Simulation summary

Crystal  Space group  Case  Functional  Remark  Result
monoclinic Ga2O3  -  Re on the Ga site, Ga site with 4 O ligands, mean bond length 1.84 Å, net spin moment 0 μB when the charge is +4 and 1 μB when it is +3, metastable geometry at charge +3  r²SCAN  one vibration describes it poorly; such values missed their lab check  HR factor, q = +4, starting at the q = +3 geometry 45; effective phonon energy ħΩ in charge state +4, along the +4/+3 configuration coordinate 20 meV; HR factor, q = +3, starting at the q = +4 geometry 86; effective phonon energy ħΩ in charge state +3, along the +4/+3 configuration coordinate 15 meV; FWHM at 0 K of the luminescence from electron capture by a centre of charge +4 0.40 eV
w-AlN  -  C on the Al site, μ_tot(q = +1) = 0 μB, μ_tot(q = 0) = 1 μB  HSE06  one vibration describes it poorly; from an extrapolated curve; such values missed their lab check  HR factor, q = 0, starting at the q = +1 geometry 58
zinc-blende ZnSe  -  interstitial H, μ_tot(q = +1) = 0 μB, μ_tot(q = 0) = 1 μB  HSE06  a lower electronic state was found; one charge is never the lowest (negative U); one vibration describes it poorly; from an extrapolated curve; such values missed their lab check  HR factor, q = 0, starting at the q = +1 geometry 58
quartz (SiO2)  #154  defect pair of P on the Si site and interstitial H, μ_tot(q = +2) = 0 μB, μ_tot(q = +1) = 1 μB  HSE06  it has rearranged away from the named sites; one charge is never the lowest (negative U); the pair isn't bound at some charges; one vibration describes it poorly; from an extrapolated curve; such values missed their lab check  HR factor, q = +1, starting at the q = +2 geometry 110